Within RPBE//rev-vdW-DF2, the elementary step CH2CC* → CHCC* + H* on the Al/Cu-terminated θ-CuAl2(101) surface (remark: not checked against measurements; the surface itself rearranges) is found to have a reaction energy with each species adsorbed separately of 0.40 eV.
The reaction N-SiH2Me* + NH3 → N-SiHMe(NH2)* + H2 (co-reactant's ligand exchange; following N-H* + SiH3Me → N-SiH2Me* + H2; the grafted Si is bonded to one NH of the surface) on β-Si3N4(0001) with respective NH2 and NH surface densities of 6.0 and 6.0 nm⁻² (1.50 nm² supercell) was studied in HSE06-D3(BJ)//r2SCAN+rVV10 with a CCSD(T) cluster correction (remark: r2SCAN+rVV10 missed its lab check on barriers), where its E_act (adsorbed reactants → TS) equals 1.75 eV, its transition state energy ETS referenced to the non-interacting reactants equals 1.46 eV, its reverse activation barrier Ea,r with respect to the adsorbed products equals 1.96 eV and its overall energy barrier including desorption (largest rise from any state to a subsequent one) equals 1.75 eV.
Within LDA on PBEsol geometries, amorphous Co50Ti50 (melt-quenched, begun with parallel moments) (remark: a learned potential made the glass) is found to have a DOS at EF of 0.98 states/(eV atom).
Within r2SCAN+rVV10, the reaction Br* + H* → HBr(g) (recombinative desorption) at the two atoms of one dimer (Ge-Br and Sn-H) on 2×1-reconstructed Ge(001), otherwise H-terminated (2.56 nm² surface cell) (remark: this method missed its lab check on barriers; no saddle was found) is found to have an E_act of 1.92 eV.
gallium vacancy in the vicinity of the interface between a pseudomorphic Al0.25Ga0.75N layer and GaN(0001) (3.5 Å into the Al0.25Ga0.75N from interface 2, the N face, (000-1), of GaN against Al0.25Ga0.75N, at a site bonded to 4 N, Fermi level at the VBM of GaN, against α-Ga) was studied in r²SCAN (remark: one site in one model; not checked against measurements), where its defect formation energy E_f for q = 0 equals 7.45 eV, its defect formation energy E_f for q = -1 equals 8.33 eV, its defect formation energy E_f for q = -2 equals 9.58 eV and its defect formation energy E_f for q = -3 equals 11.21 eV.
An O atom (bonded to 3 In; 3.27 Å from the defect) at an O vacancy (charge +2; the missing O was bonded to 2 In and 2 Zn; nearest metals Zn at 2.2 Å, In at 2.3 Å, In at 2.5 Å, Zn at 2.5 Å and In at 3.4 Å) in amorphous In-Ga-Zn-O (In:Ga:Zn = 10:1:1) was studied in r²SCAN (remark: such values missed their lab check; a learned potential made the glass), where its C_Q (e²qQ/h) of ¹⁷O equals 4.73 MHz and its quadrupolar asymmetry parameter ηQ equals 0.39.
The recoil ejection of W from the surface of initially bare W(110), then modified (added O: 7.1 per nm²) (kick along the outward normal to the W atom, which has 10 W-W and 2 W-O bonds to the surface and lies 1.15 Å below the highest atom, 0.85 nm² cell at 0 K, one trajectory after a recoil of 14.09 eV) was studied in r2SCAN molecular dynamics, where its mag. moment on the W (atomic spheres, 14.88 fs) equals 0.00 μB, its mag. moment on the W (atomic spheres, 28.01 fs) equals 0.67 μB, its mag. moment on the W (atomic spheres, 45.08 fs) equals 2.12 μB, its mag. moment on the W (atomic spheres, 63.06 fs) equals 2.37 μB, its mag. moment on the W (atomic spheres, 81.06 fs) equals 2.66 μB and its mag. moment on the W (atomic spheres, 105.05 fs) equals 3.65 μB.
Within r²SCAN, the 12 O atoms (those within 4 Å of the defect) at an O vacancy holding one H (charge -1; as H on metal; the missing O was bonded to 1 In and 2 Ga; nearest metals Ga at 1.8 Å, In at 2.1 Å, Ga at 2.4 Å, In at 3.0 Å and Ga at 3.6 Å) in amorphous In-Ga oxide (In:Ga = 1:2) (remark: not checked against measurements; a learned potential made the glass; it may ionize in a larger cell; metals trap two of the electrons, and in HSE06 such forms are almost never as stable as charge +1; without the cell's charged background, about 0.2 eV higher per unit of positive charge) is found to have a mean O 1s binding energy shift in the initial-state approximation, relative to the same atoms without the defect of -0.11 eV.